Calculated properties

When TlInCl6 (R-3) is calculated with r2SCAN+rVV10, the crystal density is 4.44 g/cm^3, the decomposition energy (negative if stable) is 51 meV atom⁻¹ and the cohesive energy (E_coh) is 2.76 eV per atom.

We ran DFT-PBEsol on cubic Li2RuGe (F-43m) and found that its crystal density is 6.16 g/cm^3 and its density of states at the Fermi energy is 0.39 per eV per atom.

We ran DFT-r2SCAN on trigonal CaYGeBr (P3m1) and found that its crystal density is 3.97 g/cm^3, its decomposition energy (negative if stable) is 263 meV atom⁻¹ and its cohesive energy (E_coh) is 4.04 eV per atom.

When trigonal Cs2TiF6 (P-3m1) is calculated with DFT-r2SCAN, the crystal density is 4.27 g/cm^3, the decomposition energy (negative if stable) is -49 meV atom⁻¹ and the cohesive energy (E_coh) is 4.81 eV per atom. As measured, it has a density of 4.1 g/cm³.

We ran DFT-r2SCAN on orthorhombic Li2TiTeO6 (Pnn2) and found that its crystal density is 4.53 g/cm^3, its decomposition energy (negative if stable) is -15 meV atom⁻¹ and its cohesive energy (E_coh) is 4.90 eV per atom.

When akermanite Ca2MgSi2O7 is calculated with DFT-r2SCAN, the crystal density is 2.97 g/cm^3, the decomposition energy (negative if stable) is 21 meV atom⁻¹ and the cohesive energy (E_coh) is 6.15 eV per atom. As measured, it has a density of 2.94 g/cm³ (åkermanite).

When tetragonal La2Ni2Cd (P4/mbm) is calculated with r2SCAN+rVV10, the crystal density is 7.68 g/cm^3, the decomposition energy (negative if stable) is 10 meV atom⁻¹, the cohesive energy (E_coh) is 4.24 eV per atom and the density of states at the Fermi energy is 0.65 per eV per atom.

When hexagonal LaThAl4 (P6/mmm) is calculated with DFT-r2SCAN, the crystal density is 5.41 g/cm^3, the decomposition energy (negative if stable) is 13 meV atom⁻¹, the cohesive energy (E_coh) is 4.55 eV per atom and the density of states at the Fermi energy is 0.44 per eV per atom.

We ran DFT-r2SCAN on Zr2AlN (P63/mmc) and found that its crystal density is 5.66 g/cm^3, its decomposition energy (negative if stable) is 51 meV atom⁻¹, its cohesive energy (E_coh) is 6.14 eV per atom and its density of states at the Fermi energy is 0.37 per eV per atom.

We ran DFT-r2SCAN on hexagonal InAlO3 (P63/mmc) and found that its crystal density is 5.80 g/cm^3, its decomposition energy (negative if stable) is 32 meV atom⁻¹ and its cohesive energy (E_coh) is 5.45 eV per atom.

We ran r2SCAN+rVV10 on trigonal BaInGeH (P3m1) and found that its crystal density is 5.76 g/cm^3, its decomposition energy (negative if stable) is -34 meV atom⁻¹ and its cohesive energy (E_coh) is 3.41 eV per atom.

When KNa2BaH5 (C2) is calculated with DFT-r2SCAN, the crystal density is 2.29 g/cm^3, the decomposition energy (negative if stable) is 35 meV atom⁻¹ and the cohesive energy (E_coh) is 2.23 eV per atom.

When LiOH (P4/nmm) is calculated with DFT-r2SCAN, the crystal density is 1.51 g/cm^3, the decomposition energy (negative if stable) is -74 meV atom⁻¹ and the cohesive energy (E_coh) is 3.89 eV per atom. Experiment gives LiOH (P4/nmm) a density of 1.46 g/cm³ (tetragonal, 298 K) and a cohesive energy of 1111.1 kJ/mol (standard enthalpy of atomisation at 298 K).

We ran r2SCAN+rVV10 on orthorhombic Ac2RuGa (Pmmn) and found that its crystal density is 9.23 g/cm^3, its decomposition energy (negative if stable) is 0 meV atom⁻¹, its cohesive energy (E_coh) is 4.73 eV per atom and its density of states at the Fermi energy is 0.76 per eV per atom.

We ran DFT-r2SCAN on orthorhombic BaBiO2Cl (Cmcm) and found that its crystal density is 6.21 g/cm^3, its decomposition energy (negative if stable) is -57 meV atom⁻¹ and its cohesive energy (E_coh) is 4.48 eV per atom.

We ran DFT-r2SCAN on monoclinic Sr2(CN2)Cl2 (C2/m) and found that its crystal density is 3.20 g/cm^3, its decomposition energy (negative if stable) is -38 meV atom⁻¹ and its cohesive energy (E_coh) is 5.16 eV per atom.

We ran DFT-r2SCAN on orthorhombic Pd4Se (Cmcm) and found that its crystal density is 9.57 g/cm^3, its decomposition energy (negative if stable) is 44 meV atom⁻¹, its cohesive energy (E_coh) is 3.92 eV per atom and its density of states at the Fermi energy is 0.99 per eV per atom. Experiment gives Pd4Se (P-421c) a density of 10.74 g/cm³ (pycnometry).

When triclinic Cs10Cd2O7 (P-1) is calculated with DFT-PBE, the crystal density is 4.66 g/cm^3, the decomposition energy (negative if stable) is -6 meV atom⁻¹ and the cohesive energy (E_coh) is 2.64 eV per atom.

We ran DFT-r2SCAN on rhombohedral AcHfN2 (R-3m) and found that its crystal density is 11.83 g/cm^3, its decomposition energy (negative if stable) is 52 meV atom⁻¹, its cohesive energy (E_coh) is 6.42 eV per atom and its density of states at the Fermi energy is 0.26 per eV per atom.

When orthorhombic Si2(CN2)N2 (Aea2) is calculated with DFT-r2SCAN, the crystal density is 2.23 g/cm^3, the decomposition energy (negative if stable) is 85 meV atom⁻¹ and the cohesive energy (E_coh) is 5.93 eV per atom.

We ran DFT-r2SCAN on tetragonal Sr2Pt2BBr2 (I4/mmm) and found that its crystal density is 7.28 g/cm^3, its decomposition energy (negative if stable) is 70 meV atom⁻¹, its cohesive energy (E_coh) is 4.84 eV per atom and its density of states at the Fermi energy is 0.18 per eV per atom.

When cubic LiCe2Os (Fm-3m) is calculated with r2SCAN+rVV10, the crystal density is 9.31 g/cm^3, the cohesive energy (E_coh) is 4.72 eV per atom and the density of states at the Fermi energy is 0.93 per eV per atom.

We ran r2SCAN+rVV10 on rhombohedral Zr9Pb2C8 (R-3m) and found that its crystal density is 7.78 g/cm^3, its decomposition energy (negative if stable) is 37 meV atom⁻¹, its cohesive energy (E_coh) is 7.31 eV per atom and its density of states at the Fermi energy is 0.29 per eV per atom.

When trigonal LaMn2O6 (P-31m) is calculated with r2SCAN+U, the crystal density is 5.21 g/cm^3, the decomposition energy (negative if stable) is 57 meV atom⁻¹ and the density of states at the Fermi energy is 0.57 per eV per atom.